Simulation summary

At the PBEsol+DMFT level, Y2CrN3 (space group C2/m) shows a calculated band gap of 0.2 eV.
According to HSE06 hybrid DFT, CdAl$_{2}$O$_{4}$ (space group P$\bar{4}$2m, no. 111) has a calculated band gap of 4.1 eV.